compound & symmetry & system & method & atomic volume [Å³/atom] \\
\hline
VWO5 & I4mm & at 9 GPa & r²SCAN+SOC & 15.5 \\